First-principles data

amorphous In-Ga oxide (In:Ga = 1:2), O atom (bonded to 3 Ga; 3.51 Å from the defect) at an O vacancy holding one H (charge +1; as H on metal; the missing O was bonded to 1 In and 2 Ga; nearest metals Ga at 1.7 Å, In at 2.2 Å, Ga at 2.4 Å, In at 3.2 Å and Ga at 3.6 Å)
functional: DFT-r2SCAN
remark: not checked against measurements; a learned potential made the glass; without the cell's charged background, about 0.2 eV higher per unit of positive charge; with the core hole its sign may differ
initial-state O 1s core-level binding energy shift relative to the O average in the defect-free film: 0.22 eV
O 1s BE shift (initial state only, same atom, defective minus pristine): 0.02 eV

amorphous In-Ga-Zn-O (In:Ga:Zn = 1:4:1), O atom (bonded to 1 In, 1 Ga and 2 Zn; 3.88 Å from the defect) at interstitial H (charge +1; as a hydroxyl; nearest metals Ga at 2.4 Å, Zn at 2.5 Å, In at 2.6 Å, In at 2.8 Å and Zn at 3.4 Å)
functional: DFT-r2SCAN
remark: not checked against measurements; a learned potential made the glass; without the cell's charged background, about 0.2 eV higher per unit of positive charge; with the core hole its sign may differ
initial-state O 1s core-level binding energy shift relative to the O average in the defect-free film: -0.13 eV
O 1s BE shift (initial state only, same atom, defective minus pristine): 0.24 eV

amorphous InGaZnO4 (cooled at 3 K/ps), O atom (bonded to 2 In, 1 Ga and 1 Zn; 2.70 Å from the defect) at an O vacancy with one H 3.4 Å away (charge -1; as H on metal; the missing O was bonded to 2 Ga and 2 Zn; the metals nearest to the vacant site are Zn at 1.3 Å, Zn at 1.6 Å, Ga at 2.3 Å, In at 2.8 Å and Ga at 3.2 Å)
functional: DFT-r2SCAN
remark: not checked against measurements; a learned potential made the glass; it may ionize in a larger cell; metals trap two of the electrons, and in HSE06 such forms are almost never as stable as charge +1; without the cell's charged background, about 0.2 eV higher per unit of positive charge; with the core hole its sign may differ
initial-state O 1s core-level binding energy shift relative to the O average in the defect-free film: 0.01 eV
O 1s BE shift (initial state only, same atom, defective minus pristine): 0.04 eV

non-crystalline In-Zn oxide of metal composition In:Zn = 1:2, O atom (bonded to 3 In and 1 Zn; 3.57 Å from the defect) at interstitial H (charge +1; as a hydroxyl; nearest metals Zn at 2.3 Å, Zn at 2.5 Å, In at 2.7 Å, In at 2.7 Å and In at 2.7 Å)
functional: DFT-r2SCAN
remark: not checked against measurements; a learned potential made the glass; without the cell's charged background, about 0.2 eV higher per unit of positive charge; with the core hole its sign may differ
initial-state O 1s core-level binding energy shift relative to the O average in the defect-free film: 0.38 eV
O 1s BE shift (initial state only, same atom, defective minus pristine): 0.13 eV

non-crystalline In-Ga oxide of metal composition In:Ga = 2:1, O atom (bonded to 2 In and 1 Ga; 3.48 Å from the defect) at an O vacancy holding one H (charge +1; as H on metal; the missing O was bonded to 2 In and 1 Ga; nearest metals Ga at 2.0 Å, In at 2.1 Å, In at 2.2 Å, In at 3.4 Å and In at 3.6 Å)
functional: DFT-r2SCAN
remark: not checked against measurements; a learned potential made the glass; includes a lasting rearrangement of the glass; without the cell's charged background, about 0.2 eV higher per unit of positive charge; with the core hole its sign may differ
initial-state O 1s core-level binding energy shift relative to the O average in the defect-free film: -0.01 eV
O 1s BE shift (initial state only, same atom, defective minus pristine): 0.07 eV

non-crystalline In-Zn oxide of metal composition In:Zn = 1:1, O atom (bonded to 1 In and 2 Zn; 3.14 Å from the defect) at an O vacancy with one H 3.6 Å away (charge -1; as H on metal; the missing O was bonded to 1 In and 3 Zn; the metals nearest to the vacant site are In at 2.0 Å, Zn at 2.1 Å, In at 2.4 Å, In at 2.6 Å and Zn at 3.1 Å)
functional: DFT-r2SCAN
remark: not checked against measurements; a learned potential made the glass; it may ionize in a larger cell; metals trap two of the electrons, and in HSE06 such forms are almost never as stable as charge +1; without the cell's charged background, about 0.2 eV higher per unit of positive charge; with the core hole its sign may differ
initial-state O 1s core-level binding energy shift relative to the O average in the defect-free film: 0.23 eV
O 1s BE shift (initial state only, same atom, defective minus pristine): 0.26 eV

amorphous In-Ga-Zn-O (In:Ga:Zn = 2:1:1), O atom (bonded to 1 In and 2 Ga; 3.60 Å from the defect) at an O vacancy with one H 3.4 Å away (charge -1; as H on metal; the missing O was bonded to 3 In and 1 Zn; the metals nearest to the vacant site are Ga at 1.6 Å, In at 1.7 Å, In at 2.4 Å, Zn at 3.0 Å and In at 3.6 Å)
functional: DFT-r2SCAN
remark: not checked against measurements; a learned potential made the glass; metals trap two of the electrons, and in HSE06 such forms are almost never as stable as charge +1; without the cell's charged background, about 0.2 eV higher per unit of positive charge; with the core hole its sign may differ
initial-state O 1s core-level binding energy shift relative to the O average in the defect-free film: 0.23 eV
O 1s BE shift (initial state only, same atom, defective minus pristine): 0.04 eV

non-crystalline In-Ga oxide of metal composition In:Ga = 1:5, O atom (bonded to 3 Ga; 3.22 Å from the defect) at an O vacancy (charge +2; the missing O was bonded to 3 Ga; nearest metals Ga at 1.6 Å, Ga at 2.4 Å, Ga at 3.1 Å, In at 3.3 Å and Ga at 3.6 Å)
functional: DFT-r2SCAN
remark: not checked against measurements; a learned potential made the glass; includes a lasting rearrangement of the glass; without the cell's charged background, about 0.2 eV higher per unit of positive charge; with the core hole its sign may differ
initial-state O 1s core-level binding energy shift relative to the O average in the defect-free film: 0.21 eV
O 1s BE shift (initial state only, same atom, defective minus pristine): -0.12 eV

amorphous Ga-Zn oxide (Ga:Zn = 1:2), O atom (bonded to 2 Ga and 1 Zn; 2.68 Å from the defect) at an O vacancy holding one H (charge -1; as H on metal; the missing O was bonded to 1 Ga and 3 Zn; nearest metals Ga at 1.7 Å, Zn at 1.9 Å, Zn at 2.1 Å, Zn at 2.3 Å and Ga at 3.5 Å)
functional: DFT-r2SCAN
remark: not checked against measurements; a learned potential made the glass; metals trap two of the electrons, and in HSE06 such forms are almost never as stable as charge +1; without the cell's charged background, about 0.2 eV higher per unit of positive charge; with the core hole its sign may differ
initial-state O 1s core-level binding energy shift relative to the O average in the defect-free film: -0.07 eV
O 1s BE shift (initial state only, same atom, defective minus pristine): -0.17 eV

non-crystalline Ga-Zn oxide of metal composition Ga:Zn = 1:5, O atom (bonded to 1 Ga and 2 Zn; 3.45 Å from the defect) at an O vacancy (charge +2; the missing O was bonded to 4 Zn; nearest metals Zn at 2.1 Å, Zn at 2.6 Å, Zn at 2.7 Å, Zn at 2.8 Å and Zn at 3.4 Å)
functional: DFT-r2SCAN
remark: not checked against measurements; a learned potential made the glass; without the cell's charged background, about 0.2 eV higher per unit of positive charge; with the core hole its sign may differ
initial-state O 1s core-level binding energy shift relative to the O average in the defect-free film: -0.07 eV
O 1s BE shift (initial state only, same atom, defective minus pristine): 0.21 eV

amorphous In-Ga-Zn-O (In:Ga:Zn = 4:1:1), O atom (bonded to 3 In and 1 Ga; 2.88 Å from the defect) at interstitial H (charge -1; as H on metal; nearest metals Zn at 1.6 Å, In at 1.9 Å, Ga at 2.8 Å, In at 2.9 Å and Ga at 3.0 Å)
functional: DFT-r2SCAN
remark: not checked against measurements; a learned potential made the glass; usually not the lowest form at this charge; includes a lasting rearrangement of the glass; without the cell's charged background, about 0.2 eV higher per unit of positive charge; with the core hole its sign may differ
initial-state O 1s core-level binding energy shift relative to the O average in the defect-free film: 0.54 eV
O 1s BE shift (initial state only, same atom, defective minus pristine): 0.08 eV

non-crystalline In-Zn oxide of metal composition In:Zn = 5:1, O atom (bonded to 2 In and 2 Zn; 3.44 Å from the defect) at an O vacancy holding one H (charge +1; as H on metal; the missing O was bonded to 2 In and 1 Zn; nearest metals Zn at 1.9 Å, In at 2.2 Å, In at 2.5 Å, Zn at 3.2 Å and In at 3.2 Å)
functional: DFT-r2SCAN
remark: not checked against measurements; a learned potential made the glass; without the cell's charged background, about 0.2 eV higher per unit of positive charge; with the core hole its sign may differ
initial-state O 1s core-level binding energy shift relative to the O average in the defect-free film: 0.16 eV
O 1s BE shift (initial state only, same atom, defective minus pristine): 0.06 eV

amorphous In-Ga-Zn oxide (In:Ga:Zn = 3:1:1), O atom (bonded to 2 In and 2 Ga; 3.98 Å from the defect) at interstitial H (charge -1; as H on metal; nearest metals In at 1.9 Å, In at 2.0 Å, Zn at 2.7 Å, Ga at 2.9 Å and In at 3.4 Å)
functional: DFT-r2SCAN
remark: not checked against measurements; a learned potential made the glass; usually not the lowest form at this charge; without the cell's charged background, about 0.2 eV higher per unit of positive charge; with the core hole its sign may differ
initial-state O 1s core-level binding energy shift relative to the O average in the defect-free film: 0.78 eV
O 1s BE shift (initial state only, same atom, defective minus pristine): 0.08 eV

amorphous In-Ga-Zn-O (In:Ga:Zn = 3:2:1), O atom (bonded to 3 In and 1 Ga; 2.90 Å from the defect) at interstitial H (charge -1; as H on metal; nearest metals In at 1.8 Å, Ga at 1.9 Å, Ga at 2.3 Å, In at 2.6 Å and Ga at 3.7 Å)
functional: DFT-r2SCAN
remark: not checked against measurements; a learned potential made the glass; usually not the lowest form at this charge; includes a lasting rearrangement of the glass; without the cell's charged background, about 0.2 eV higher per unit of positive charge; with the core hole its sign may differ
initial-state O 1s core-level binding energy shift relative to the O average in the defect-free film: 0.12 eV
O 1s BE shift (initial state only, same atom, defective minus pristine): -0.03 eV

non-crystalline Ga-Zn oxide of metal composition Ga:Zn = 2:1, O atom (bonded to 2 Ga and 1 Zn; to 1 Ga and 2 Zn without the defect; 3.42 Å from the defect) at interstitial H (charge +1; as a hydroxyl; nearest metals Ga at 2.3 Å, Ga at 2.6 Å, Ga at 2.7 Å, Ga at 3.1 Å and Ga at 3.3 Å)
functional: DFT-r2SCAN
remark: not checked against measurements; a learned potential made the glass; includes a lasting rearrangement of the glass; without the cell's charged background, about 0.2 eV higher per unit of positive charge; with the core hole its sign may differ
initial-state O 1s core-level binding energy shift relative to the O average in the defect-free film: -0.04 eV
O 1s BE shift (initial state only, same atom, defective minus pristine): 0.84 eV

amorphous In-Ga oxide (In:Ga = 1:1), O atom (bonded to 1 In and 2 Ga; 2.40 Å from the defect) at interstitial H (charge -1; as a hydroxyl; nearest metals Ga at 2.6 Å, In at 2.6 Å, In at 2.6 Å, Ga at 3.1 Å and In at 3.2 Å)
functional: DFT-r2SCAN
remark: not checked against measurements; a learned potential made the glass; it may ionize in a larger cell; metals trap two of the electrons, and in HSE06 such forms are almost never as stable as charge +1; includes a lasting rearrangement of the glass; without the cell's charged background, about 0.2 eV higher per unit of positive charge; with the core hole its sign may differ
initial-state O 1s core-level binding energy shift relative to the O average in the defect-free film: 0.31 eV
O 1s BE shift (initial state only, same atom, defective minus pristine): 0.01 eV